Calculated properties

[r2SCAN+rVV10] ZnIn2SnN4 (zinc indium tin nitride) [Pmn2_1, No. 31]: modulus of rigidity (G) = 61 GPa, modulus of elasticity in tension = 161 GPa
[PBEsol] Ag3Sb (silver antimonide) [P6_3/mmc, No. 194]: modulus of rigidity (G) = 21 GPa, modulus of elasticity in tension = 60 GPa
[r2SCAN] Sr4CeO6 (strontium cerium oxide) [R-3c, No. 167]: modulus of rigidity (G) = 32 GPa, modulus of elasticity in tension = 85 GPa
[r2SCAN] La5PdTe4 [I4/m]: modulus of rigidity (G) = 19 GPa, modulus of elasticity in tension = 51 GPa
[r2SCAN+rVV10] Cs2C14Te3 [P1, No. 1]: modulus of rigidity (G) = 37 GPa, modulus of elasticity in tension = 91 GPa
[r2SCAN] Zr2TaC3 (zirconium tantalum carbide) [Immm, No. 71]: modulus of rigidity (G) = 201 GPa, modulus of elasticity in tension = 482 GPa
[r2SCAN+D4] ScBr2 (scandium bromide) [P6_3/mmc, No. 194]: modulus of rigidity (G) = 14 GPa, modulus of elasticity in tension = 36 GPa
[r2SCAN+rVV10] Sr6Mg2Sb2Te5 [R-3m, No. 166]: modulus of rigidity (G) = 25 GPa, modulus of elasticity in tension = 62 GPa
[r2SCAN] intermetallic MgPt3Al4 [R-3m, No. 166]: modulus of rigidity (G) = 48 GPa, modulus of elasticity in tension = 129 GPa
[r2SCAN+rVV10] LiZnBe2AlS5 [Cmc2_1, No. 36]: modulus of rigidity (G) = 33 GPa, modulus of elasticity in tension = 85 GPa
[r2SCAN] intermetallic AgHg [Pmma, No. 51]: modulus of rigidity (G) = 13 GPa, modulus of elasticity in tension = 38 GPa
[r2SCAN] Cu4Si5O12 [I-4]: modulus of rigidity (G) = 10 GPa, modulus of elasticity in tension = 27 GPa
[r2SCAN] Mo3CrC4 [P-6m2]: modulus of rigidity (G) = 245 GPa, modulus of elasticity in tension = 597 GPa
[r2SCAN] XA-type Fe2CoSi: modulus of rigidity (G) = 112 GPa, modulus of elasticity in tension = 287 GPa
[r2SCAN] TiMnSb (titanium manganese antimonide) [Pnma, No. 62]: modulus of rigidity (G) = 35 GPa, modulus of elasticity in tension = 90 GPa
[r2SCAN+rVV10] Cs3IrSn12 [Fm-3]: modulus of rigidity (G) = 2 GPa, modulus of elasticity in tension = 6 GPa
[r2SCAN+rVV10] K2Sc6Te9 (potassium scandium telluride) [P-31m, No. 162]: modulus of rigidity (G) = 21 GPa, modulus of elasticity in tension = 53 GPa
[r2SCAN+rVV10] MgZn5Ga3Sb3N12 [Pc, No. 7]: modulus of rigidity (G) = 80 GPa, modulus of elasticity in tension = 206 GPa
[r2SCAN] Fe3Ga2Te2 [C2/m]: modulus of rigidity (G) = 15 GPa, modulus of elasticity in tension = 39 GPa
[r2SCAN+rVV10] SiO2 [P-1, No. 2]: modulus of rigidity (G) = 19 GPa, modulus of elasticity in tension = 41 GPa [observed: SiO2 (amorphous): Young's modulus 73 GPa (bulk); SiO2 (amorphous, glass): shear modulus 31 GPa]
[r2SCAN+rVV10] NaAlSi2N4 [Pc]: modulus of rigidity (G) = 112 GPa, modulus of elasticity in tension = 282 GPa
[r2SCAN] PdSbO4 [Cmmm, No. 65]: modulus of rigidity (G) = 65 GPa, modulus of elasticity in tension = 176 GPa
[r2SCAN] CaYSiO3N [Pnma, No. 62]: modulus of rigidity (G) = 58 GPa, modulus of elasticity in tension = 146 GPa
[r2SCAN+U] CeNi16Si7O32 [P-43m]: modulus of rigidity (G) = 86 GPa, modulus of elasticity in tension = 226 GPa